First-principles data

Compound; Space group; System; Theory; Remark; Result
In6P3As2Sb; P1; neutral In vacancy (site 6 of 6), 36-atom cell; r2SCAN meta-GGA; -; "mean radial shift ⟨Δr⟩ of the defect's first neighbours (negative if inward) -0.651 Å; largest displacement of a host atom 2.312 Å"
F6SrZn2; #12; (010)-oriented surface, 6.0-Å-thick slab; r2SCAN+SOC; -; VBM depth below vacuum 7.42 eV
NiAs-type MgSe; #194; (10-10)-oriented surface, 10.0-Å-thick slab; MS2; -; VBM depth below vacuum 6.30 eV
MoO4Sr; #14; (001)-oriented surface, 10.5-Å-thick slab; r2SCAN meta-GGA; -; surface formation energy 0.39 J/m²
AgCu3P4Sr2; #115; -; HSE06 hybrid DFT; -; DOS near E_F (about ±0.4 eV) 0.279 states/eV per atom
As5Ca8P; #82; neutral Ca-site vacancy (site 2 of 2), simulation box of 28 atoms; MS-PBEl; -; DOS near E_F (about ±0.4 eV) 0.166 states/eV per atom
AgCo2Cu6Ni6; #42; -; GGA-PBEsol; -; ΔE_f 0.09 eV atom⁻¹
HfIr2Zn; #225; neutral Ir-site vacancy, simulation box of 32 atoms; r2SCAN+SOC; -; DOS near E_F (about ±0.4 eV) 0.235 states/eV per atom
CsI3Yb; #62; (100)-oriented surface, 8.6-Å-thick slab; HSE12; 4f levels left out; calculated min. direct gap 4.920 eV
B4MnNbTa; #44; (010)-oriented surface, 4.8-Å-thick slab; GGA-PBEsol; -; magnetic moment 0.28 Bohr magnetons per atom
CaPt2ScTi; #119; (100)-oriented surface, 10.9-Å-thick slab; rev-vdW-DF2; -; work function φ 3.45 eV
AgCo2Ir; #166; (11-20)-oriented surface, 6.6-Å-thick slab; vdW-DF-cx; -; magnetic moment 0.87 Bohr magnetons per atom
B4BiK2O12P; #2; -; GGA-PBEsol; -; electron effective mass 1.62 m₀
AsCa2Cs2Sb; #99; -; HSE06 hybrid DFT; -; volume per atom 40.6 Å^3/atom
CoSiZr; #63; -; DFT-LDA; -; calculated E_g 0.00 eV
Pb7S6Se; #148; neutral S-on-Pb antisite defect (next to 5 S and 1 Se), simulation box of 28 atoms; HSE06 hybrid DFT; -; "mean radial shift ⟨Δr⟩ of the defect's first neighbours (negative if inward) 0.002 Å; largest displacement of a host atom 0.751 Å"
MnPZr; #62; (010)-oriented surface, 5.4-Å-thick slab; r2SCAN meta-GGA; doubtful; surface formation energy 1.97 J/m²
AlMoTi2; #123; (110)-oriented surface, 13.7-Å-thick slab; HSEsol+SOC; -; calculated E_g 0.00 eV
DyNiSb2; #129; (100)-oriented surface, 4.3-Å-thick slab; GGA-PBEsol; -; "spin polarization P close to the Fermi level -77.99 %; largest local spin magnetic moment μ_spin 4.564 Bohr magnetons"
Ag3AuC4N4S4; P1; -; r2SCAN meta-GGA; -; "density ρ 4.249 g/cc; mean NN distance 1.514 Å; lattice parameter a 5.967 Å; unit-cell edge length b 6.036 Å; cell parameter along the c axis 8.221 Å; average Ag nearest-neighbor distance 2.101 Å"
AuTiZr2; #123; -; r2SCAN meta-GGA; -; calculated E_g 0.00 eV
Al4CN3Zr8; #164; Pb substituting for Al (site 2 of 2), 1/12 substitution; PET-OMat-S (machine-learned potential); -; substitutional energy 0.43 eV
HfNbNi2Si4; P4mm; -; r2SCAN meta-GGA; -; "DOS near E_F (about ±0.4 eV) 0.435 states/eV per atom; spin polarization P close to the Fermi level -11.80 %"
Mo3Te4; R-3; Mn substituting for Mo, 1 in 12; GGA-PBEsol; -; substitutional energy 0.09 eV
Mo2Ir3Rh3; P-6m2; Pt substituting for Ir, 1 in 9; r2SCAN+rVV10; -; substitutional energy 0.20 eV
CrIr2; #63; (001)-oriented surface, 10.6-Å-thick slab; HSE06 hybrid DFT; doubtful: it includes the strain energy of another functional's geometry; surface formation energy 2.91 J/m²
Ge3N4; #141; Bi substituting for Ge (4-fold site), 1/12 substitution; vdW-DF2; doubtful; "cell spin magnetic moment 0.165 Bohr magnetons; largest local spin magnetic moment μ_spin 0.026 Bohr magnetons"
AuCl4K5; #12; (010)-oriented surface, 6.7-Å-thick slab; r2SCAN+rVV10; -; VBM depth below vacuum 4.87 eV
Ba2MgS2I2; I4/mmm; -; HSE06 hybrid DFT; -; ΔE_f -2.03 eV atom⁻¹
Al5Ti2Zr; #12; neutral Al-on-Ti antisite defect, simulation box of 32 atoms; r2SCAN meta-GGA; -; "mean radial shift ⟨Δr⟩ of the defect's first neighbours (negative if inward) -0.016 Å; largest displacement of a host atom 0.090 Å"
Mg3La3IrPd2; P-62m; -; vdW-DF-C09; doubtful: it includes the strain energy of another functional's geometry; ΔE_f -0.59 eV atom⁻¹
Hf2Se8TiZr; #10; vanadium substituting for Hf, 1/6 substitution; HSE06+D3(BJ); doubtful: the moment doesn't fit the electron count, so bands are partly filled on this k-mesh; "calculated widest gap in the density of states around E_F 0.554 eV; calculated ε(lowest unoccupied) − ε(highest occupied) 0.000 eV; cell spin magnetic moment 2 Bohr magnetons; largest local spin magnetic moment μ_spin 1.872 Bohr magnetons"